Computed values

Task: estimate the PBEsol result for Sr2ScRuO6 [C2/m].
Answer: volume 12.5 Å³ per atom

Q: What does GAM give for ReMo3S2Se4Te2 [P3m1]?
A: The density of states within about 0.4 eV of the Fermi level is 0.256 states/eV per atom.

Q: What does r2SCAN give for Co3RuNi4Si4 [P-1] (+1% biaxial strain in the (100) plane)?
A: The density of states within about 0.4 eV of the Fermi level is 0.776 states/eV per atom, the energy relative to the unstrained cell is 2.424 meV/atom and the mean in-plane stress, positive in tension is 3.529 GPa.

Q: What does r2SCAN give for AuGa$_4$Pt$_3$Sr$_2$ [P$\bar{4}$m2, no. 115] (+2% (001) biaxial strain)?
A: The lattice constant a is 4.569 Å, the lattice constant c is 9.790 Å, the density is 10.05 g/cm³, the mean distance to the nearest neighbour is 2.696 Å, the shortest distance from Pt to its first shell of neighbours is 2.494 Å and the longest distance from Pt to its first shell of neighbours is 2.590 Å.

Task: estimate the LDA result for AuPd$_2$Sn$_2$ [Pmma, no. 51].
Answer: calculated band gap 0.00 eV

Task: estimate the optB88-vdW result for CuNiYZn [R3m, no. 160] (+2% uniaxial deformation along [11$\bar{2}$0], cell otherwise fixed).
Answer: calculated band gap 0.00 eV

Q: What does PBEsol give for CoRh$_3$ [Pm$\bar{3}$m, no. 221] (ε_[110] = +0.75%, uniaxial)?
A: The volume is 12.9 Å³ per atom.

Q: What does LDA give for bcc Fe [Im$\bar{3}$m, no. 229] (ε$_{biax}$ = +3% in the (110) plane, all other strains zero)?
A: The net magnetic moment is 2.10 μB per atom.
Experiment gives unstrained Fe (Im-3m) a saturation moment per atom of 2.22 μB (bulk).